Simulation summary

HSE06 on r²SCAN+rVV10 geometries gives wz-GaN:Zn,Hf with 4.17% Zn and 4.17% Hf as percentages of all cation sites (zero stress, single Ga44Zn2Hf2N48 SQS, homogeneous polarization switching via the nonpolar h-BN-like phase) (remark: not checked against measurements) a switching barrier E_b of 429.3 meV per formula unit.